cubic RhAl [Pm-3m], randomly distributed substitutional Rh on Al sites, defect-to-lattice-site ratio 11.8:100, corresponding to 24% of the aluminum positions / DFT (PBEsol) (remark: a cell changed shape, which a film might not allow) / closest Al···Al contact: 2.74 angstrom / smallest separation between any aluminum atom and its nearest rhodium neighbour: 2.37 angstrom / closest Rh···Rh contact: 2.50 angstrom
Mo3Al [Pm-3n], antisite disorder, long-range order parameter 0.50, where 1 is ordered and 0 random / DFT (PBEsol) / closest Al···Al contact: 2.50 angstrom / smallest separation between any aluminum atom and its nearest molybdenum neighbour: 2.48 angstrom / closest Mo···Mo contact: 2.32 angstrom
monoclinic CuAl [C2/m], disorder due to antisite defects, long-range order parameter S = 0.90, with 1 fully ordered and 0 fully disordered / DFT (PBEsol) / closest Al···Al contact: 2.51 angstrom / smallest separation between any aluminum atom and its nearest copper neighbour: 2.32 angstrom / closest Cu···Cu contact: 2.38 angstrom
TiAl [P4/mmm], antisite disorder, long-range order parameter 0.00, where 1 is ordered and 0 random / DFT (PBEsol) / closest Al···Al contact: 2.71 angstrom / smallest separation between any aluminum atom and its nearest titanium neighbour: 2.66 angstrom / closest Ti···Ti contact: 2.69 angstrom